Calculated properties

Formula & Case & Functional & Remark & Result \\
\hline
interstitial Ga atom in the vicinity of the a-Al$_{2}$O$_{3}$/a-InGaZn$_{4}$O$_{7}$ interface & on the amorphous Al$_{2}$O$_{3}$ side of interface 1 at 0.2 Å, 4 O neighbours in the +3 state and 3 O + 2 Zn in the +1 state & HSE06 & one site in one model; this method missed its lab check & isotropic part of the 69Ga hyperfine tensor at the atom with the largest spin, charge state +2 2373.5 MHz \\
complex of one nitrogen vacancy and 2 fluorine atoms near the interface of SiO$_{2}$ on the polar surfaces of Al$_{0.25}$Ga$_{0.75}$N & 1.3 Å from interface 1 on the Al$_{0.25}$Ga$_{0.75}$N side, metal-face Al$_{0.25}$Ga$_{0.75}$N(0001) in contact with SiO$_{2}$ & HSE06 & one site in one model; its depth differs with its charge; this method missed its lab check & isotropic part of the 69Ga hyperfine tensor at the atom with the largest spin, charge state -2 4348.3 MHz \\
near-interface H_i at the GaN(1$\bar{1}$00)/SiO$_{2}$ interface & 1.3 Å into GaN from interface 2, bonded to 1 N in charge state +1 and to 3 Ga in charge state -1 & HSE06 & one site in one model; the H stays a proton, with its electrons on the stack's own atoms; this method missed its lab check & isotropic part of the 69Ga hyperfine tensor at the atom with the largest spin, charge state 0 4473.1 MHz \\